- amorphous HfO2 with 6.7 OH per nm², Ta atom (bonded to 5 N, and to O of the surface) of intact adsorbed Ta(NMe2)5, coverage 0.84 per nm²: PBEsol ΔSCF on r²SCAN+rVV10 geometries (remark: its lab check passed, but had no case like this; one small patch, and a learned potential made the glass; its calibration, in a metal, may not carry over; a bond of the surface opens; less sure for a transition metal in a compound) core-level Ta 4f7/2 binding energy (from the vacuum level of the adsorbate-free surface, calibrated to one measured line) 28.83 eV
- hydroxyl-covered monoclinic ZrO₂(1̄11) with a bridging OH density of 4.5 × 10¹⁴ cm⁻², Ta atom (in Cl4Ta; bonded to 4 Cl, and to 2 O of the surface) of the adsorbed product of the step O-H* + TaCl5 → O-TaCl4* + HCl, coverage 0.75 per nm²: HSE06 ΔSCF on r²SCAN+rVV10 geometries (remark: its lab check passed, but had no case like this; its calibration, in a metal, may not carry over; the product may have lower forms; less sure for a transition metal in a compound) core-level Ta 4f7/2 binding energy (from the vacuum level of the adsorbate-free surface, calibrated to one measured line) 31.04 eV
- adsorbate-free Ta(110), surface Ta atom (bonded to 10 Ta, and to O of the adsorbate; 0.1 Å above the adsorbate-free surface's top heavy atom; one of 4 alike) beside reacted H2O2 (split into 2 × OH (on Ta)), coverage 0.81 per nm²: RPBE ΔSCF on r²SCAN+rVV10 geometries (remark: other products may be lower) core-level Ta 4f7/2 binding energy (from the Fermi level, calibrated to one measured line) 22.13 eV, core-level Ta 4f7/2 binding-energy shift (relative to the substrate's own line) 0.57 eV
- uncovered, distorted (100) face of TaN in its cubic phase, Ta atom (bonded to 5 Cl, and to N and 2 Ta of the surface) of intact adsorbed TaCl5, coverage 0.65 per nm²: PBEsol ΔSCF on r²SCAN+rVV10 geometries (remark: its lab check passed, but had no case like this; the thin slab distorts; the surface is metastable, as it has a lower form; the slab is probably too thin, so it may be 0.4 eV off; its calibration, in a metal, may not carry over; less sure for a transition metal in a compound) core-level Ta 4f7/2 binding energy (from the Fermi level, calibrated to one measured line) 23.58 eV